Calculated properties

r2SCAN, against HSE06's band edges gives Bi$_\text{Se}$ in orthorhombic Be$_2$CdSe$_3$ (space group Fdd2) a defect's acceptor level, above the valence-band top of 1.57 eV and a defect's deepest level, from the nearer band edge of 1.57 eV.
r2SCAN, against HSE06's band edges predicts that Zn on Ga's site in CdGaON (space group Pca21) has a defect's acceptor level, above the valence-band top of 0.76 eV, a defect's classical barrier to capture of 0.29 eV and a peak energy of the acceptor's emission of 0.59 eV.
r2SCAN, against HSE06's band edges gives F$_\text{i}$ in orthorhombic ordered MgGe$_{0.5}$Si$_{0.5}$N$_2$ (space group Pmn2$_1$) a defect's acceptor level, above the valence-band top of 0.85 eV and a defect's deepest level, from the nearer band edge of 0.85 eV.
r2SCAN, against HSE06's band edges predicts that Cr on Sn's site in BeSnP2 (space group I-42d) has a defect's acceptor level, above the valence-band top of 0.93 eV and a defect's deepest level, from the nearer band edge of 0.71 eV.